Simulation summary

intermediate in the aqueous oxidation of the Ge-Ge bond of GeH2(OH)-GeH3 (a cluster model of germanium) by ClO⁻, 3 further explicit waters, etchant at 1 mol/L, multistep oxidation; at this point: adduct
functional: B3LYP-D4/C-PCM
Ge-Ge distance (bond to the leaving group): 2.443 Å

first transition state in the aqueous cleavage of the Ge-Ge bond of GeH2(GeH3)-GeH3 (a cluster model of germanium) by water, 4 further explicit waters, in pure water, direct path with no adduct; at this point: Ge-O forms, Ge-Ge breaks and 2 H transfers
functional: B3LYP-D4/C-PCM
Ge-Ge distance (bond to the leaving group): 3.054 Å
magnitude of the imaginary frequency: 60 cm-1
Ge-O distance (forming bond): 1.950 Å
angle between the forming bond and the bond to the leaving group: 175 degrees